Computed values

PBEsol+DMFT run on La₂CoNiCu₂Si₄ [P4mm, No. 99], +1.5% equibiaxial strain in (110) finished: highest long-lived on-site d-electron moment in the paramagnetic (PM) phase = 0.124 Bohr magnetons, largest instantaneous d-electron local moment = 1.372 Bohr magnetons, quasi-particle mass in units of the bare band mass = 1.131
PBEsol+DMFT run on Ti5Fe4Ni [P4/mmm] finished: highest long-lived on-site d-electron moment in the paramagnetic (PM) phase = 0.219 Bohr magnetons, largest instantaneous d-electron local moment = 1.681 Bohr magnetons, quasi-particle mass in units of the bare band mass = 1.323